Computed values

Crystal, Symmetry, Case, Theory, Remark, Theoretical bandgap [eV]
CaLaPdCu, Amm2, -, HSE06, -, 0.00
HfNbF6, Fm-3m, -, LDA, "doubtful: a missing or small moment may come from starting with too little spin, or none", 0.00
MgPb₃SeTe₃, No. 160, -, HSEsol, -, 0.98
Si₅C, No. 119, at the lattice parameters of Ge₅C, HSE06, doubtful, 0.30